rutile SnO2 (space group P42/mnm), Se on O's site, neutral, Se relaxed off the site, averaged over directions; HSE06 (partly with r²SCAN force constants) + T-matrix and Boltzmann transport (remark: the same calculation in r2SCAN missed its lab check); kL (300 K, defect conc. 1e17 cm⁻³): 47.7 W m-1 K-1; κL at 300 K with 1 × 10¹⁸ defects/cm³: 47.4 W m-1 K-1; lattice thermal conductivity (LTC) with 1 × 10^19 defects/cm^3 at T = 300 K: 45.0 W m-1 K-1; κph (T = 300 K, N_def = 1 × 10²⁰ cm⁻³): 32.8 W m-1 K-1; 300 K lattice thermal conductivity at a defect density of 1E21 cm-3: 15.0 W m-1 K-1
hafnium oxide (HfO2) (space group #29), La_Hf-Mg_Hf, most favourable atomic arrangement for each defect charge; DD-r²SCAN (remark: the pair may not be bound; not checked against measurements); relaxation volume for q = -3, EF at the VBM: 16.3 Å³; defect relaxation volume in charge state -3 at EF = E_CBM: 10.9 Å³; slope of defect formation energy vs. (001) biaxial tensile strain, charge state -3, Fermi level at VBM: -300 meV/%; dE_f/dε (uniaxial stress ∥ [100], tensile ε > 0, q = -3, EF = E_VBM): -13 meV/%
α-quartz silica, Ge_Si-V_O, μ_tot(q = +1) = 1 μB, μ_tot(q = 0) = 0 μB, q = 0 in a metastable atomic configuration; DD-r²SCAN (remark: one charge is never the lowest (negative U)); offset ΔQ of the potential energy curve minima for charge states +1 and 0: 3.34 amu^½ Å; max. atomic displacement, +1/0: 0.35 Å
the reaction Ti(N(CH3)2)4* → Ti(CH3NCH2)(N(CH3)2)3* + H* on Si-terminated C54-TiSi2(111) precovered with 8.8 Si per nm², 1.82 nm² cell; rev-vdW-DF2 (remark: the search may have missed a lower arrangement of the layer); carbon-hydrogen distance in the activated complex (bond being broken): 1.89 Å; modulus of the imaginary harmonic frequency of the transition structure on a rigid slab: 185 cm⁻¹; Bader charge on the adsorbate in the transition state (net): -0.31 e; ZPVE correction to the forward barrier height: -0.13 eV
aqueous cleavage of the Si-C bond of SiF3-C2H5 (a cluster model of a low-k film, as made or after a plasma) by water, competing associative path, not the lowest found, 3 extra explicit waters, pure water; LC-ωPBE-D3(BJ)/SMD//B3LYP-D4 (remark: this method missed its lab check); ΔG‡(25 °C, largest rise from reactants or any earlier minimum): 144.7 kJ/mol
single Sn adatom supported on a MoSe2 monolayer sheet, not reacted with the substrate; r²SCAN+rVV10 (remark: this method missed its lab check); energy released on adsorbing a free atom from vacuum (positive if exothermic): 1.12 eV
O(2×2)/Ru(0001) surface with hcp-site O at 1/4 ML coverage, C atom (bonded to 3 H and C; 2.8 Å above the adsorbate-free surface's top heavy atom; one of 2 alike) of intact adsorbed Mo(NtBu)2(NMe2)2, adsorbed at a surface density of 0.57 × 10¹⁴ per cm²; PBEsol ΔSCF on r²SCAN+rVV10 geometries (remark: its lab check passed, but had no case like this); C 1s binding energy (referenced to the Fermi level, calibrated to one measured line): 284.48 eV
non-crystalline In-Ga oxide of metal composition In:Ga = 1:5, In atom (neighbours O at 2.04, 2.09, 2.13, 2.13 and 2.39 Å; nearest metal Ga at 3.12 Å; 2.67 Å from the defect) at an O vacancy (charge +2; the missing O was bonded to 1 In and 2 Ga; nearest metals Ga at 2.5 Å, In at 2.7 Å, In at 3.4 Å, Ga at 3.6 Å and Ga at 3.7 Å); r2SCAN (remark: such values missed their lab check, which had only other elements; a learned potential made the glass; includes a lasting rearrangement of the glass); ¹¹⁵In C_Q: -243 MHz; quadrupolar asymmetry: 0.60
amorphous oxide with a metal composition of In:Ga:Zn = 2:1:2, O atom (bonded to 2 In and 1 Ga at 1.87 to 2.09 Å), pristine, quenched model 7; LAK on r²SCAN geometries (remark: such values missed their lab check; a learned potential made the glass); NQCC C_Q for ¹⁷O: 4.73 MHz
cleavage of the Si–O bond by aqueous HF2⁻ in the Si(OH)2F-OSi(OH)3 cluster model of SiO2, 1 M etchant, 6 more waters treated explicitly, associative channel, distinct from the lowest-lying path found; ωB97M-V/SMD//B3LYP-D4 (remark: this method missed its lab check); ΔG‡(25 °C, largest rise from reactants or any earlier minimum): 35.4 kJ/mol
reactant complex (RC) for the ligand-exchange reaction Rh(CH3)2Cl + Al(CH3)3 → Rh(CH3)3 + Al(CH3)2Cl in the gas phase, singlet state; ωB97M-V//ωB97X-D3(BJ) (remark: not checked against measurements); relative enthalpy at 298 K (vs. separated reactants): -111.2 kJ/mol
diamond cubic silicon (space group #227), In_Si-Zn_Si, most favourable atomic arrangement for each defect charge; HSE06; formation energy relative to the unstrained crystal at -1.5% hydrostatic volume strain, defect charge 0: 131 meV; formation energy relative to the unstrained crystal at +1.5% hydrostatic volume strain, defect charge 0: -134 meV; formation energy shift for q = 0 under -2% in-plane biaxial strain on (001), energetically preferred orientation: 80 meV; formation energy shift for q = 0 under +2% in-plane biaxial strain on (001), energetically preferred orientation: -310 meV; ΔE_form (-1% strain, uniaxial stress ∥ [110], q = 0, most stable orientation): -21 meV; ΔE_form (+1% strain, uniaxial stress ∥ [110], q = 0, most stable orientation): -135 meV
gas-phase adduct of Ru(C6H6) with HBr preceding oxidative addition to form RuH(C6H6)Br, multiplicity = 3; ωB97X-D3(BJ); r(Br–H) of the scissile bond: 1.43 Å; Mayer bond order (MBO) of the Br–H bond cleaved during the reaction: 0.94; r_Ru–Br (bond formed during the reaction): 2.55 Å; Mayer bond order of the new Ru–Br bond made by the reaction: 0.43; r_Ru–H (bond formed during the reaction): 3.29 Å; Mayer bond order of the new Ru–H bond made by the reaction: 0.00
bare Ge(100), with buckled dimers (p(2×2)), Si atom (in C4H12NSi; bonded to 2 H and N, and to Ge of the surface) of the adsorbed product of the step SiH2(NEt2)2 → SiH2(NEt2)* + NEt2*, coverage 0.78 per nm²; PBEsol ΔSCF on r²SCAN+rVV10 geometries (remark: not checked against measurements; the product may have lower forms); ΔBE Si 2p3/2 vs. isolated SiH2(NEt2)2 molecule (Si bonded to 2 H and 2 N): -1.14 eV
Si_C near the 4H-SiC(0001)/Al2O3 interface, distance 3.2 Å into the 4H-SiC layer from interface 2, 4H-SiC C-face (000-1) / Al2O3, site with 4 bonds to Si; r2SCAN (remark: one site in one model; the same calculation in HSE06 missed its lab check); Hubbard U of the defect level, U_eff, with q = +1 as the middle charge state: 0.37 eV; Hubbard U of the defect level, U_eff, with q = 0 as the middle charge state: 2.20 eV; Hubbard U of the defect level, U_eff, with q = -1 as the middle charge state: -0.79 eV
non-crystalline Ga-Zn oxide of metal composition Ga:Zn = 5:1, O atom (bonded to 3 Ga; 3.55 Å from the defect) at an O vacancy (charge +2; the missing O was bonded to 3 Ga; nearest metals Ga at 2.2 Å, Ga at 2.3 Å, Ga at 2.4 Å, Ga at 2.9 Å and Ga at 3.3 Å); HSE06 on r²SCAN geometries (remark: such values missed their lab check; a learned potential made the glass); NQCC C_Q for ¹⁷O: 6.59 MHz
reaction NiCp2* → Ni(cyclo[CCHCHCHCH])(Cp)* + H* on Ni/Si-terminated NiSi(111) precovered with 5.2 Cl per nm², periodic surface cell of 1.54 square nanometres; rev-vdW-DF2 (remark: the layer rearranges into a higher form than its reference, and a lower one may exist; the search may have missed a lower arrangement of the layer); carbon-hydrogen distance in the activated complex (bond being broken): 1.60 Å; modulus of the imaginary harmonic frequency of the transition structure on a rigid slab: 767 cm⁻¹; Bader charge on the adsorbate in the transition state (net): -0.41 e; ZPVE correction to the forward barrier height: -0.19 eV
sphalerite-type GaN with Mg and W occupying 25% and 8.33% of the cation sublattice, respectively, cell and ions relaxed to zero stress, single Ga32Mg12W4N48 SQS cell; r²SCAN+rVV10; mean Bader charge on Ga atoms: 1.63 e; mean Bader charge on Mg atoms: 1.69 e; mean Bader charge on W atoms: 2.47 e; mean Bader charge on N atoms: -1.72 e
GaN (0001) bearing three F atoms for each four Ga atoms of the top layer, recoil ejection of F from the surface, PKA: F with 2 F–Ga bonds to the surface, depth from topmost atom: 0.50 Å, E_PKA = 6.17 eV, direction: outward normal, cell: 1.05 nm², temperature: 0 K, one trajectory; r²SCAN molecular dynamics; upward displacement of the F atom at 6.99 fs: 0.54 Å; upward displacement of the F atom at 14.96 fs: 1.07 Å; upward displacement of the F atom at 22.93 fs: 1.51 Å; upward displacement of the F atom at 34.74 fs: 2.04 Å; upward displacement of the F atom at 49.34 fs: 2.57 Å
isolated Cu adatom on Au(111) under 1.5% biaxial compressive strain; transition-state theory on PBEsol with r²SCAN+rVV10's prefactor (remark: not checked against measurements); surface-diffusion hop rate per path, lowest-barrier direction, 25 °C: 2e+10 s⁻¹; surface-diffusion hop rate per path, lowest-barrier direction, 100 °C: 5.3e+10 s⁻¹
amorphous-phase Ga2O3, O atom (neighbours Ga at 1.83 Å (which has 4 O), Ga at 1.86 Å (4 O), Ga at 1.92 Å (5 O)), quenched structure 5, no defects, broadening of 1 eV, energy axis shifted so the ZnO peak matches experiment; r²SCAN with a full core hole (remark: not checked against measurements; a learned potential made the glass); peak absorption cross section at the oxygen K edge (1st peak out of 2): 1.31 Mb; oxygen K-edge photoabsorption cross section at peak 2 of 2: 1.15 Mb
gas-phase dissociative ionization e⁻ + Mg(OH)(dmap) → Mg(dmap)⁺ + OH + 2 e⁻, dmap: 1-dimethylamino-2-propoxo; r²SCAN-D4//ωB97X-D3(BJ) (remark: not checked against measurements); 0 K thermochemical limit for the reaction: 10.66 eV
bare CoSi2(111), ending in a Si-Co-Si trilayer, Cl atom (in Cl5W; bonded to W; Cl-W 2.37 Å) of reacted WCl6 (split into Cl5W (on Co and Si) and Cl (on Si)), coverage 0.91 per nm²; RPBE ΔSCF on r²SCAN+rVV10 geometries (remark: not checked against measurements; other products may be lower; a charge-transfer final state, so the main line may lie higher); BE(Cl 2p3/2) + Φ(adsorbate-free surface) − BE(Cl 2p3/2, Cl bonded to W in WCl6 gas): -3.13 eV
carbon (C) (space group #227), B_C-Mg_C, charge +1, spin 1, about C3v symmetry, nucleus: C with 4 C at 1.53 to 1.54 Å, 3.74 Å from the atom with the most spin, mean of 6 alike; PBEsol on HSE06 geometries; isotropic HFCC for ¹³C: 2.06 MHz; ¹³C anisotropic hyperfine parameter b (A∥ = a + 2b): 0.80 MHz; atomic spin population (Voronoi partitioning): 0.010 electrons